First-principles data

compound; symmetry; case; theory; result
WAu; Pm3̄m; -; LAK; volume per atom 17 Å³/atom
hcp Au; P6₃/mmc; -; GGA-PBE; min. optical phonon freq. at Γ (imag. as negative) 34.46 cm⁻¹
AsSbSTe₂; -; 2D sheet, both in-plane lattice constants changed by +2%; LDA (VWN); calculated lowest direct bandgap 0.882 eV
Nb₃V₃As₂; R32; -; SevenNet-l3i5 (machine-learned potential); bulk modulus 212 GPa
Ag₂CuSn; Pmn2₁; -; GGA-PBEsol; distance from copper to the furthest atom in its first coordination sphere 2.929 Å
PbZnSeTe; R3m; -; MACE-MPA-0 (machine-learned potential); volume per atom 34 Å³/atom
Co₃Ni₄Cu; P4mm; -; GGA-PBE; magnetic moment 0.9 μB/atom
Ga₃AlO₆; R3; biaxial ε∥ = +3%, (0001) plane; LDA; harmonic mean of the directional hole effective masses 1.653 mₑ